Computed values

* O vacancy with added H and OH near the interface of amorphous SiO2 on amorphous InGaZnO4 (model 2), distance from interface 1 into the amorphous SiO₂: 1.7 Å: HISS (remark: one site in one model; includes a wider rearrangement of the stack; a lower structure may be missing; not checked against measurements) ΔE_pass vs. gas-phase H₂ and O₂ molecules, negative if exothermic, EF at the mid-gap of a-InGaZnO₄ -3.63 eV, passivation reaction energy (negative if exothermic) from H2O (Fermi level at mid-gap of amorphous InGaZnO4) -0.87 eV